Simulation summary

compound & symmetry & system & method & result \\
\hline
TiTaSi2 & Immm & - & DFT (PBEsol) & density 7.984 g/cm³; average nearest-neighbor distance 2.561 Å; lattice parameter a 3.534 Å; lattice parameter b 4.481 Å; unit-cell parameter c 7.486 Å; ⟨d⟩ from the Ta site to its 12 NNs 2.783 Å \\
Sc2PdCu & P4/mmm & - & r2SCAN meta-GGA & density 6.192 g/cm³; average nearest-neighbor distance 2.821 Å; lattice parameter a 3.288 Å; unit-cell parameter c 6.445 Å; ⟨d⟩ from the Cu site to its 8 NNs 2.812 Å \\
Ca3AuN & Pm-3m & +2.4% uniaxial strain along [001] & r2SCAN meta-GGA & density 4.883 g/cm³; average nearest-neighbor distance 2.604 Å; shortest bond length from Ca to its first coordination sphere 2.392 Å; longest Ca–neighbour distance in the first coordination sphere 2.461 Å; mean transverse strain ε_trans -0.461 % \\
CsTlCu2Br2Cl2 & No. 5 & - & r2SCAN meta-GGA & density 4.381 g/cm³; average nearest-neighbor distance 2.468 Å; lattice parameter a 11.09 Å; lattice parameter b 8.312 Å; unit-cell parameter c 7.683 Å; lattice angle β of the conventional cell 131.9 deg \\